| Formula | Space group | Functional | Result |
|---|---|---|---|
| calcium yttrium boride (CaYB) | Cmcm | r2SCAN meta-GGA | dNN(B–B) 1.76 angstrom; nearest-neighbour Y–B distance 2.62 angstrom; dNN(Ca–Ca) 3.29 angstrom |
| rubidium uranium sulfide (Rb4U3S10) | Cmmm | r2SCAN+rVV10 | nearest-neighbour U–S distance 2.43 angstrom; nearest-neighbour Rb–S distance 3.32 angstrom |
| La4ZnN2 | Cmcm | r2SCAN meta-GGA | nearest-neighbour La–N distance 2.54 angstrom; nearest-neighbour La–Zn distance 3.02 angstrom |
| thallium plutonium oxide (TlPu3O9) | Cmmm | r2SCAN meta-GGA | nearest-neighbour Pu–O distance 1.95 angstrom; nearest-neighbour Tl–O distance 3.45 angstrom |
| LaBi6O4(PO4)4 | P-1 | r2SCAN meta-GGA | nearest-neighbour P–O distance 1.53 angstrom; nearest-neighbour Bi–O distance 2.18 angstrom; nearest-neighbour La–O distance 2.48 angstrom |
| Sr3Ru(CN)3 | P63/m | r2SCAN meta-GGA | nearest-neighbour C–N distance 1.23 angstrom; nearest-neighbour Ru–C distance 1.90 angstrom; nearest-neighbour Sr–N distance 2.55 angstrom |
| calcium cobalt iron oxide (Ca3CoFeO6) | R-3c | r2SCAN+U | nearest-neighbour Co–O distance 1.92 angstrom; nearest-neighbour Fe–O distance 2.06 angstrom; nearest-neighbour Ca–O distance 2.34 angstrom |
| rubidium potassium fluoride (Rb2KF6) | Amm2 | r2SCAN meta-GGA | dNN(F–F) 1.96 angstrom; nearest-neighbour K–F distance 2.72 angstrom; nearest-neighbour Rb–F distance 2.82 angstrom |
| rubidium rhenium nitride (Rb5Re2N6) | C2/c | r2SCAN meta-GGA | nearest-neighbour Re–N distance 1.77 angstrom; nearest-neighbour Rb–N distance 2.86 angstrom |
| NaSr2AmTi4O12 | P-42m | r2SCAN meta-GGA | nearest-neighbour Ti–O distance 1.93 angstrom; nearest-neighbour Am–O distance 2.46 angstrom; nearest-neighbour Na–O distance 2.57 angstrom; nearest-neighbour Sr–O distance 2.57 angstrom |
| Ca-La-Zn compound Ca2La3Zn3 | Immm | r2SCAN meta-GGA | nearest-neighbour Ca–Zn distance 3.15 angstrom; nearest-neighbour La–Zn distance 3.18 angstrom |
| Sc3SiN | Cmcm | r2SCAN meta-GGA | nearest-neighbour Sc–N distance 2.23 angstrom; nearest-neighbour Sc–Si distance 2.78 angstrom |
| iron cobaltite | P4122 | r2SCAN+U | nearest-neighbour Co–O distance 1.92 angstrom; nearest-neighbour Fe–O distance 2.01 angstrom |
| barium yttrium chromium oxide (BaYCr2O8) | C2 | r2SCAN+U | nearest-neighbour Cr–O distance 1.61 angstrom; nearest-neighbour Y–O distance 2.17 angstrom; nearest-neighbour Ba–O distance 2.78 angstrom |
| Zr6BCl14 | Cmce | r2SCAN meta-GGA | nearest-neighbour Zr–B distance 2.30 angstrom; nearest-neighbour Zr–Cl distance 2.51 angstrom |
| vanadium platinum carbide (V3PtC) | R-3m | r2SCAN meta-GGA | nearest-neighbour V–C distance 1.98 angstrom; nearest-neighbour V–Pt distance 2.79 angstrom |
| Ca6Si2N | Fm-3m | r2SCAN meta-GGA | nearest-neighbour Ca–N distance 2.32 angstrom; nearest-neighbour Ca–Si distance 3.40 angstrom |
| La-Ag compound La2Ag3 | Cmcm | r2SCAN meta-GGA | dNN(Ag–Ag) 2.73 angstrom; nearest-neighbour La–Ag distance 3.21 angstrom |
| radium bismuth fluoride (Ra2BiF8) | Imm2 | r2SCAN meta-GGA | nearest-neighbour Bi–F distance 2.13 angstrom; nearest-neighbour Ra–F distance 2.73 angstrom |
| Ba6AsN | C2/m | r2SCAN+rVV10 | nearest-neighbour Ba–N distance 2.76 angstrom; nearest-neighbour Ba–As distance 3.22 angstrom |
| Rb3BiF7 | Cm | r2SCAN meta-GGA | nearest-neighbour Bi–F distance 2.17 angstrom; nearest-neighbour Rb–F distance 2.70 angstrom |
| La2GeSi | C2/m | r2SCAN meta-GGA | nearest-neighbour Ge–Si distance 2.54 angstrom; nearest-neighbour La–Si distance 3.14 angstrom; nearest-neighbour La–Ge distance 3.16 angstrom |
| PuNCl | R-3m | r2SCAN+rVV10 | nearest-neighbour Pu–N distance 2.24 angstrom; nearest-neighbour Pu–Cl distance 2.86 angstrom |
| Y2Cr2Ni15 | R-3m | r2SCAN meta-GGA | dNN(Cr–Cr) 2.21 angstrom; dNN(Ni–Ni) 2.38 angstrom; nearest-neighbour Y–Ni distance 2.90 angstrom |